At the r2SCAN meta-GGA level, KNaB10C2 (#87) shows a density of 2.36 g/cm³, an energy above competing phases of 17 meV/atom and a cohesive energy of 5.83 eV/atom.
At the r2SCAN meta-GGA level, MgCu4P2 (#166) shows a density of 5.91 g/cm³, a cohesive energy of 3.64 eV/atom and a states at Fermi level of 0.148 per eV per atom.
According to r2SCAN+rVV10, Ag2ZrBr6 (#148) has a density of 5.13 g/cm³, an energy above competing phases of 6 meV/atom and a cohesive energy of 3.42 eV/atom.
According to r2SCAN meta-GGA, Lu2ZrF10 (#4) has a density of 5.01 g/cm³ and a cohesive energy of 5.99 eV/atom.
According to r2SCAN+rVV10, Ba5Ta4S15 (C2/m) has a density of 5.39 g/cm³, an energy above competing phases of -6 meV/atom and a cohesive energy of 5.54 eV/atom.
At the r2SCAN meta-GGA level, KTa2Se4 (Imm2) shows a density of 6.66 g/cm³, a cohesive energy of 4.95 eV/atom and a states at Fermi level of 0.43 per eV per atom.
According to r2SCAN meta-GGA, perovskite SrCeO3 has a density of 5.74 g/cm³, an energy above competing phases of 21 meV/atom and a cohesive energy of 6.29 eV/atom. Measurements on it find a density of 5.854 g/cm³ (perovskite, from unit-cell volume).
At the r2SCAN meta-GGA level, MoO2Cl2 (Pna21) shows a density of 3.00 g/cm³, an energy above competing phases of -45 meV/atom and a cohesive energy of 4.41 eV/atom. In experiments on MoO2Cl2 (phase not stated), the density is 3.31 g/cm³ (290 K).
According to r2SCAN meta-GGA, Mg2ScNbO6 (#146) has a density of 4.29 g/cm³, an energy above competing phases of 20 meV/atom and a cohesive energy of 6.28 eV/atom.
According to r2SCAN meta-GGA, Rb4WRe2O12 (#164) has a density of 4.87 g/cm³, an energy above competing phases of 24 meV/atom and a cohesive energy of 5.31 eV/atom.
According to r2SCAN meta-GGA, Zr2BS (#194) has a density of 5.65 g/cm³, an energy above competing phases of -49 meV/atom, a cohesive energy of 6.51 eV/atom and a states at Fermi level of 0.40 per eV per atom.
At the DFT (PBEsol) level, ZrCuGa2 (#123) shows a density of 7.79 g/cm³ and a states at Fermi level of 0.34 per eV per atom.
According to r2SCAN meta-GGA, Sc3Cd4 (R-3) has a density of 6.41 g/cm³, an energy above competing phases of 16 meV/atom, a cohesive energy of 2.63 eV/atom and a states at Fermi level of 0.71 per eV per atom.
At the r2SCAN meta-GGA level, Hg6Nb6O19Se2 (I41/amd) shows a density of 8.03 g/cm³ and a cohesive energy of 5.03 eV/atom.
At the vdW-DF-cx level, BiTaO4 (#15) shows a density of 9.07 g/cm³ and an energy above competing phases of 16 meV/atom. In experiments on BiTaO4 (phase not stated), the density is 9.149 g/cm³ (from XRD lattice parameters).
According to r2SCAN meta-GGA, Na2AuAs (Cmcm) has a density of 5.84 g/cm³.